SiC [P63mc], recoiling Si atom, 4H polytype, on one of the polytype's inequivalent sites, bonded to 4 C, 192-atom cell at 0 K, kicked about 3° off the line of one of its bonds, towards that neighbour, 3° from pointing at a bonded neighbour, 109° from the c axis, on a line that passes 0.1 Å from the C atom 1.9 Å ahead, one trajectory after a recoil of 22.6 eV | PBEsol on r2SCAN geometries (remark: not checked against measurements) | potential energy over the perfect crystal's (at the trajectory's highest frame) 16.57 eV